DFT results

At the r2SCAN level, a peroxide center from intrinsic hole trapping (q = +2) in low-density amorphous InGaZnO4 at 5.53 g/cc (on atoms within a few Å of an O site at the top of the valence band, originally bonded to Zn at 1.92 Å, Zn at 1.93 Å, Zn at 2.03 Å, In at 2.13 Å, Fermi level at the conduction band minimum, against the perfect film) (remark: a learned potential made the glass; not checked against measurements, and a related check on crystals missed; one site in one model; the holes would rather be in the valence band) shows a formation energy (charge +2) of 3.51 eV.
At the rev-vdW-DF2 level, a 6-atom Cu cluster on α-cristobalite SiO2(101) with 4.9 NH2 per nm² (lowest form found, unreacted with the surface) (remark: the same calculation in r2SCAN+rVV10 missed its lab check; may include a change of the surface itself; the surface is metastable, as it has a lower form) shows a binding energy per atom against isolated adatoms (positive if bound) of 1.41 eV, an energy to detach one atom as an isolated adatom of 2.01 eV, an energy per atom relative to the bulk metal of 1.41 eV, a binding energy per atom against free atoms (positive if bound) of 2.19 eV, an energy to split into adsorbed clusters of 4 and 2 atoms of 1.36 eV and an energy to split into adsorbed clusters of 3 and 3 atoms of 1.98 eV.